Computed values

DFT (PBEsol) gives P substituting for Si at the coincidence interface of Si-terminated NiSi2(111) with O-terminated α-quartz SiO2(0001) (one solute atom per 0.88 nm², matched at 7:4 surface cells, rotated by 19.1°, SiO2 strained by 2.4% and 2.4%) (remark: not checked against measurements; an idealized interface, with no sites tried inside the SiO2; the partner has distorted) a ΔE_seg for the lowest-energy segregation site, bulk NiSi2 substitutional reference (negative = attractive) of -0.90 eV.